| Compound | Space group | Functional | ΔEg(ZPR) with r²SCAN phonons [meV] | Vibrational correction to the static bandgap at 300 K from r2SCAN lattice dynamics [meV] | Rate of band-gap change with temperature around 300 K, using r2SCAN lattice dynamics [meV/K] |
|---|---|---|---|---|---|
| KLi2SbS4 | I-42m, tetragonal | r2SCAN's harmonic phonons, and in part a learned potential's expansion of a structure that it relaxed and DFT didn't | -250 | -412 | -0.882 |